Simulation summary

| Formula | System | Method | Remark | Activation barrier (from the adsorbed state) [eV] | Transition-state energy (relative to the separated reactants) [eV] | Reverse barrier [eV] |
|---|---|---|---|---|---|---|
| α-cristobalite SiO₂(101) with 4.9 NH₂ per 100 Å² | etch step (*O)3SiF + HF(g) → (*O)2SiF2 + *OH (HF breaking the Si-O back bond, with a neighbouring group of the surface as the proton's relay), 1.63 nm² cell | HSE06-D3(BJ)//r2SCAN+rVV10 | r2SCAN+rVV10 missed its lab check on barriers; the surface is metastable, as it has a lower form | 1.25 | 0.62 | 0.87 |